orthorhombic SnGa2O4 (No. 40) / DFT-r2SCAN / single-crystal elastic constant C44 6.0 GPa / single-crystal elastic constant C55 37.8 GPa / single-crystal elastic constant C66 27.7 GPa
ErNi4P2 (P42/mnm) / DFT-r2SCAN / single-crystal elastic constant C11 267 GPa / single-crystal elastic constant C12 135 GPa / single-crystal elastic constant C13 147 GPa / single-crystal elastic constant C33 297 GPa / single-crystal elastic constant C44 102 GPa / single-crystal elastic constant C66 94.6 GPa
triclinic VSbO2F6 (No. 2) / r2SCAN+rVV10 / single-crystal elastic constant C11 31.5 GPa / single-crystal elastic constant C12 10.1 GPa / single-crystal elastic constant C13 8.0 GPa / single-crystal elastic constant C22 41.4 GPa / single-crystal elastic constant C23 1.3 GPa / single-crystal elastic constant C33 49.4 GPa
orthorhombic CaMo2O9P2 (No. 62) / r2SCAN+U / single-crystal elastic constant C44 19.1 GPa / single-crystal elastic constant C55 47.0 GPa / single-crystal elastic constant C66 58.1 GPa
tetragonal NbTa4 (No. 87) / DFT-r2SCAN / single-crystal elastic constant C16 2.8 GPa
triclinic Gd2MoO12Se3 (No. 2) / DFT-r2SCAN / single-crystal elastic constant C24 -1.0 GPa / single-crystal elastic constant C25 7.2 GPa / single-crystal elastic constant C26 -7.1 GPa / single-crystal elastic constant C34 -1.7 GPa / single-crystal elastic constant C35 -0.7 GPa / single-crystal elastic constant C36 -4.0 GPa
C12H13NO (P21) / r2SCAN+rVV10 / single-crystal elastic constant C11 19.7 GPa / single-crystal elastic constant C12 7.4 GPa / single-crystal elastic constant C13 10.2 GPa / single-crystal elastic constant C22 16.4 GPa / single-crystal elastic constant C23 11.6 GPa / single-crystal elastic constant C33 19.5 GPa
orthorhombic AlFeZnO4 (No. 74) / r2SCAN+U / single-crystal elastic constant C11 337 GPa / single-crystal elastic constant C12 94.1 GPa / single-crystal elastic constant C13 164 GPa / single-crystal elastic constant C22 330 GPa / single-crystal elastic constant C23 149 GPa / single-crystal elastic constant C33 286 GPa
monoclinic CaMnP2O8 (No. 12) / r2SCAN+U / single-crystal elastic constant C46 -19.2 GPa
tetragonal SnAg2CaS4 (No. 121) / r2SCAN+rVV10 / single-crystal elastic constant C11 69.9 GPa / single-crystal elastic constant C12 63.6 GPa / single-crystal elastic constant C13 48.2 GPa / single-crystal elastic constant C33 43.7 GPa / single-crystal elastic constant C44 13.1 GPa / single-crystal elastic constant C66 11.2 GPa
monoclinic Zr7Mg5 (No. 8) / DFT-r2SCAN / single-crystal elastic constant C44 26.8 GPa / single-crystal elastic constant C55 26.9 GPa / single-crystal elastic constant C66 30.7 GPa / single-crystal elastic constant C15 -9.0 GPa / single-crystal elastic constant C25 8.3 GPa / single-crystal elastic constant C35 -0.4 GPa
NaCu4(AsO4)3 (C2/c) / DFT-r2SCAN / single-crystal elastic constant C11 149 GPa / single-crystal elastic constant C12 73.0 GPa / single-crystal elastic constant C13 56.4 GPa / single-crystal elastic constant C22 262 GPa / single-crystal elastic constant C23 64.6 GPa / single-crystal elastic constant C33 100 GPa
monoclinic IrRhNi (No. 12) / DFT-r2SCAN / single-crystal elastic constant C46 11.9 GPa
monoclinic C9H11NO5 (No. 4) / r2SCAN+rVV10 / single-crystal elastic constant C44 6.3 GPa / single-crystal elastic constant C55 10.3 GPa / single-crystal elastic constant C66 10.3 GPa / single-crystal elastic constant C15 -1.9 GPa / single-crystal elastic constant C25 -5.5 GPa / single-crystal elastic constant C35 0.2 GPa
Sc4Ni3Si (Pmm2) / DFT-r2SCAN / single-crystal elastic constant C44 46.6 GPa / single-crystal elastic constant C55 23.8 GPa / single-crystal elastic constant C66 54.0 GPa
rhombohedral LiZr2As3O12 (No. 167) / DFT-r2SCAN / single-crystal elastic constant C11 161 GPa / single-crystal elastic constant C12 74.9 GPa / single-crystal elastic constant C13 36.0 GPa / single-crystal elastic constant C33 84.8 GPa / single-crystal elastic constant C44 30.3 GPa / single-crystal elastic constant C14 -6.3 GPa
monoclinic AgCO2 (No. 14) / DFT-r2SCAN / single-crystal elastic constant C46 -1.1 GPa
tetragonal InAuBaGe2 (No. 107) / DFT-r2SCAN / single-crystal elastic constant C11 95.3 GPa / single-crystal elastic constant C12 48.1 GPa / single-crystal elastic constant C13 46.0 GPa / single-crystal elastic constant C33 95.3 GPa / single-crystal elastic constant C44 35.5 GPa / single-crystal elastic constant C66 25.8 GPa
monoclinic ZnCuF5 (No. 15) / DFT-r2SCAN / single-crystal elastic constant C11 177 GPa / single-crystal elastic constant C12 28.7 GPa / single-crystal elastic constant C13 71.4 GPa / single-crystal elastic constant C22 143 GPa / single-crystal elastic constant C23 48.1 GPa / single-crystal elastic constant C33 153 GPa
monoclinic Bi4Ba3O (No. 14) / r2SCAN+rVV10 / single-crystal elastic constant C44 13.7 GPa / single-crystal elastic constant C55 16.6 GPa / single-crystal elastic constant C66 14.5 GPa / single-crystal elastic constant C15 -0.3 GPa / single-crystal elastic constant C25 -2.1 GPa / single-crystal elastic constant C35 0.6 GPa
rhombohedral Zr2B (No. 160) / DFT-r2SCAN / single-crystal elastic constant C11 261 GPa / single-crystal elastic constant C12 66.1 GPa / single-crystal elastic constant C13 61.4 GPa / single-crystal elastic constant C33 212 GPa / single-crystal elastic constant C44 29.9 GPa / single-crystal elastic constant C14 6.4 GPa
hexagonal Al2CuHf6 (No. 189) / DFT-r2SCAN / single-crystal elastic constant C11 219 GPa / single-crystal elastic constant C12 85.0 GPa / single-crystal elastic constant C13 78.5 GPa / single-crystal elastic constant C33 204 GPa / single-crystal elastic constant C44 84.1 GPa
La3As2S (Immm) / r2SCAN+rVV10 / single-crystal elastic constant C11 135 GPa / single-crystal elastic constant C12 24.4 GPa / single-crystal elastic constant C13 71.2 GPa / single-crystal elastic constant C22 183 GPa / single-crystal elastic constant C23 24.0 GPa / single-crystal elastic constant C33 132 GPa
monoclinic Zn3PtCa3 (No. 12) / DFT-r2SCAN / single-crystal elastic constant C11 58.7 GPa / single-crystal elastic constant C12 37.8 GPa / single-crystal elastic constant C13 25.7 GPa / single-crystal elastic constant C22 59.7 GPa / single-crystal elastic constant C23 42.0 GPa / single-crystal elastic constant C33 72.7 GPa